{"compound": "Zn2HfGeO6", "space_group": "P-1", "method": "DFT (r2SCAN)", "formation energy per atom [eV per atom]": -2.30}
{"compound": "Al1 Cr4 Se8", "space_group": "F-43m, cubic", "method": "DFT (r2SCAN)", "formation energy per atom [eV per atom]": -0.84}
{"compound": "Cu1 Ni4 Si3 Sr1", "space_group": "Cmcm, orthorhombic", "method": "DFT (r2SCAN)", "formation energy per atom [eV per atom]": -0.52}
{"compound": "Nb4 S6 Te2 Ti1", "space_group": "P63/mmc, hexagonal", "method": "DFT (r2SCAN)", "formation energy per atom [eV per atom]": -1.21}
{"compound": "Cu2CSe3", "space_group": "P2", "method": "r2SCAN+rVV10", "formation energy per atom [eV per atom]": -0.03}
{"compound": "La3 Ru1 Sn1", "space_group": "Pnma, orthorhombic", "method": "DFT (r2SCAN)", "formation energy per atom [eV per atom]": -0.59}
{"compound": "As1 Li1 Mn1", "space_group": "P4/nmm, tetragonal", "method": "r2SCAN+rVV10", "formation energy per atom [eV per atom]": -0.70}
{"compound": "LiV3Te4", "space_group": "P63/mmc", "method": "r2SCAN+rVV10", "formation energy per atom [eV per atom]": -0.71}
{"compound": "NaLiC2O4·8H2O", "space_group": "P-1, triclinic", "method": "r2SCAN+rVV10", "formation energy per atom [eV per atom]": -1.20}
{"compound": "Mn2 S5 Sc2", "space_group": "P21, monoclinic", "method": "r2SCAN+rVV10", "formation energy per atom [eV per atom]": -1.67}
{"compound": "Mg2Mn2VO5", "space_group": "Immm", "method": "r2SCAN+U", "formation energy per atom [eV per atom]": -2.42}
{"compound": "La3 Sn1", "space_group": "P63/mmc, hexagonal", "method": "DFT (r2SCAN)", "formation energy per atom [eV per atom]": -0.54}